First-principles data

With r2SCAN meta-GGA, we obtain for a beta-TaNO(001) slab (5.2 Å thin film) an avg. NN distance rNN of 1.917 Å, a geometric slab thickness excluding atomic radii of 4.523 Å and a smallest interatomic separation of 1.897 Å.
With DFT-LDA, we obtain for a TiMoN2(10-10) slab (space group P-3m1) (4.9 Å thin film) an avg. NN distance rNN of 2.021 Å, a geometric slab thickness excluding atomic radii of 3.613 Å and a smallest interatomic separation of 1.942 Å.
Calculations on a BiCuSeO(100) slab (space group P4/nmm) (5.8 Å thin film) with DFT-LDA yield an avg. NN distance rNN of 2.277 Å, a geometric slab thickness excluding atomic radii of 4.246 Å and a smallest interatomic separation of 2.140 Å.
With DFT (PBE), we obtain for a ScTaPd2Sn2(11-20) slab (space group R3m) (6.7 Å thin film) an avg. NN distance rNN of 2.676 Å, a geometric slab thickness excluding atomic radii of 4.879 Å and a smallest interatomic separation of 2.592 Å.
Calculations on a WSn2(0001) slab (space group P6222) (12.5 Å thin film) with DFT (PBE) yield an avg. NN distance rNN of 2.805 Å, a geometric slab thickness excluding atomic radii of 10.37 Å and a smallest interatomic separation of 2.686 Å.
With PBE+D3(BJ), we obtain for a sheet of alpha-titanium nitride iodide (2L) an avg. NN distance rNN of 2.272 Å, a height difference Δz between the highest and lowest atoms of 14.67 Å and a mean layer spacing of 8.895 Å.
Calculations on a Zn5S3Te2(100) slab (space group C2) (8.9 Å thin film) with DFT (PBEsol) yield an avg. NN distance rNN of 2.317 Å, a geometric slab thickness excluding atomic radii of 8.902 Å and a smallest interatomic separation of 2.144 Å.
Calculations on the (11-20) surface of TiNbCN (space group R3m) (4.6 Å film) with DFT (PBEsol) yield an avg. NN distance rNN of 2.077 Å, a geometric slab thickness excluding atomic radii of 3.166 Å and a smallest interatomic separation of 2.013 Å.